First-principles data

Within r2SCAN+U+rVV10, KCaCoCl₅ (C2/c, no. 15) is found to have an electron density of states mass of 22 m_e, an effective density of conduction states at 300 K of 2.6e+21 per cm³, a distance to the next conduction band of its spin of 0.00 eV, a hole mass of 12 m_e, a hole density of states mass of 8.6 m_e and an effective density of valence states at 300 K of 6.3e+20 per cm³. Within r2SCAN+rVV10, C₁₈H₁₀S₂ (P2₁/c, no. 14) is found to have an electron density of states mass of 6.6 m_e, an effective density of conduction states at 300 K of 4.2e+20 per cm³, a distance to the next conduction band of 0.00 eV, a hole mass of 1.2 m_e, a hole density of states mass of 1.3 m_e and an effective density of valence states at 300 K of 3.8e+19 per cm³.